crystal  symmetry  theory  E_form [eV per atom]
Hf2W3Si4  P21/c  r2SCAN  -0.50
C19H16N2O4  No. 1  r2SCAN+rVV10  -0.20